{"formula": "wurtzite-phase AlN(0001) layer between two platinum (111) contacts held at the same potential", "case": "8 cation planes thick, fcc Pt strained to fit the film, abrupt single-domain model, with 1 N added for each outermost cation at its top interface, polarized away from the top interface, at the interface that the polarization points away from", "xc": "r2SCAN+rVV10", "remark": "not checked against measurements; an electrode reconstructed", "areal density of N(film)–Pt(electrode) contacts [per nm²]": 12.0, "smallest interatomic separation between film-side N and electrode-side Pt [Å]": 1.95, "interatomic distance averaged over N(film)···Pt(electrode) contacts [Å]": 1.96}
{"formula": "wurtzite-phase Al0.67Sc0.33N(0001) layer between two platinum (111) contacts held at the same potential", "case": "8 cation planes thick, ordered alloy with zigzag chains of the rarer cation, fcc Pt strained to fit the film, abrupt single-domain model, with Ga in place of all the outermost cations at its top interface, polarized away from the top interface, at the interface that the polarization points away from", "xc": "r2SCAN+rVV10", "remark": "not checked against measurements", "areal density of N(film)–Pt(electrode) contacts [per nm²]": 10.9, "smallest interatomic separation between film-side N and electrode-side Pt [Å]": 2.10, "interatomic distance averaged over N(film)···Pt(electrode) contacts [Å]": 2.14, "areal density of Ga(film)–Pt(electrode) contacts [per nm²]": 14.5, "smallest interatomic separation between film-side Ga and electrode-side Pt [Å]": 2.66, "interatomic distance averaged over Ga(film)···Pt(electrode) contacts [Å]": 2.96}
{"formula": "Pd(111)/Al0.67Sc0.33N(0001)/Pt(111) capacitor, listed top to bottom, with wurtzite Al0.67Sc0.33N, short-circuited", "case": "8 cation planes thick, ordered alloy with zigzag chains of the rarer cation, fcc Pt and fcc Pd strained to fit the film, abrupt single-domain model, polarized toward the top interface, at the interface that the polarization points away from", "xc": "r2SCAN+rVV10", "remark": "not checked against measurements", "areal density of N(film)–Pt(electrode) contacts [per nm²]": 10.9, "smallest interatomic separation between film-side N and electrode-side Pt [Å]": 2.09, "interatomic distance averaged over N(film)···Pt(electrode) contacts [Å]": 2.12, "areal density of Sc(film)–Pt(electrode) contacts [per nm²]": 14.5, "smallest interatomic separation between film-side Sc and electrode-side Pt [Å]": 2.66, "interatomic distance averaged over Sc(film)···Pt(electrode) contacts [Å]": 3.31}